Computed values

gaseous 1-methylcyclopentadiene (MeCpH), C atom (bonded to 2 H and 2 C), one molecule in free space by r2SCAN+rVV10 => C-H bond distance 1.10 angstrom, C-C bond distance 1.50 angstrom